[r2SCAN+rVV10] EuCd2Sb2 (P-3m1): atomic volume = 29 Å3/atom
[r2SCAN+rVV10] NaRaPS4 (P21/m): atomic volume = 28 Å3/atom
[r2SCAN+rVV10] C₂₉H₃₂N₄O₄ (I4̄): atomic volume = 9 Å3/atom
[r2SCAN+rVV10] NaPbSI (R3m): atomic volume = 29 Å3/atom
[DFT-r2SCAN] Sc2ZrRh3Si3 (Amm2): atomic volume = 16 Å3/atom
[r2SCAN+rVV10] Rb₂PbBr₄ (Pbam): atomic volume = 38 Å3/atom
[DFT-r2SCAN] Sc₈MnAl₂ (Immm): atomic volume = 22 Å3/atom
[r2SCAN+U] ZrVSi₂O₇ (C2): atomic volume = 12 Å3/atom
[r2SCAN+rVV10] C11H14N4O9Zn (P-1): atomic volume = 9 Å3/atom
[DFT-r2SCAN] SrMgRu₂O₈ (P3̄m1): atomic volume = 16 Å3/atom
[DFT-r2SCAN] FeAsSe (P2/m): atomic volume = 16 Å3/atom
[DFT-r2SCAN] In7Ga2Bi2 (C2/m): atomic volume = 26 Å3/atom
[DFT-r2SCAN] Y₃Rh₈Zn (R3m): atomic volume = 17 Å3/atom
[r2SCAN+U] NaCaNpBr6 (P-31c): atomic volume = 34 Å3/atom
[r2SCAN+rVV10] Sr₂LaYSe₄ (P2/m): atomic volume = 28 Å3/atom
[r2SCAN+rVV10] TbYGeBr₂ (P3m1): atomic volume = 29 Å3/atom
[r2SCAN+rVV10] PuSI (Pmmn): atomic volume = 36 Å3/atom
[r2SCAN+U] BaMoO3 (Cm): atomic volume = 15 Å3/atom
[DFT-r2SCAN] NdBN₂ (R3̄c): atomic volume = 12 Å3/atom
[DFT-r2SCAN] LiSr₄Rh₃H₁₂ (Im3̄m): atomic volume = 11 Å3/atom
[r2SCAN+rVV10] Rb2NpI5Cl (I4mm): atomic volume = 42 Å3/atom
[r2SCAN+rVV10] Ag₄CuCl₇ (Cm): atomic volume = 21 Å3/atom
[DFT-r2SCAN] YMg₄Ir (Pmma): atomic volume = 22 Å3/atom
[r2SCAN+U] Mn₂NbV₃O₁₂ (Pm): atomic volume = 12 Å3/atom
[r2SCAN+U] MnGa₂SbO₈ (Cmmm): atomic volume = 10 Å3/atom
[DFT-r2SCAN] RhPt₃Si₄ (Pm): atomic volume = 15 Å3/atom
[DFT-r2SCAN] CaNi₂In₂ (C2/m): atomic volume = 20 Å3/atom
[r2SCAN+rVV10] Ag₃IrCl₈ (C222): atomic volume = 24 Å3/atom
[DFT-r2SCAN] Cs₃RbTl₂F₉ (P3̄m1): atomic volume = 22 Å3/atom
[DFT-r2SCAN] La2Rh3Al (R-3m): atomic volume = 19 Å3/atom
[DFT-r2SCAN] Zr₅PdSb₃ (P6₃/mcm): atomic volume = 21 Å3/atom
[DFT-r2SCAN] Ni8RhTe8 (Fm-3m): atomic volume = 21 Å3/atom